DFT results

Q: What does GGA-PBE give for Nb6AlSb in Pm-3 (+1.5% uniaxial strain along [111], other dimensions held)?
A: The electronic density of states near the Fermi level (within about 0.2 eV) is 1.385 states/eV per atom, the strain energy per atom is 2.049 meV per atom and the uniaxial stress (tension positive) is 2.980 GPa.

Measurements on VCo2Sn (Fm-3m) find a saturation moment per atom of 0.3 μB (L2_1).
Task: estimate the r²SCAN result for Heusler VCo2Sn.
Answer: magnetization M 0.7 Bohr magnetons per atom